Simulation summary

PET-MAD-S 1.6+D3(BJ) (machine-learned potential) run on InS (P6̄m2), 2D sheet, 4 layers finished: cleavage energy Ecl = 0.31 J/m²
rev-vdW-DF2 run on CdH₂O₂ (P3̄m1), 2D sheet, 4 layers finished: cleavage energy Ecl = 0.48 J/m²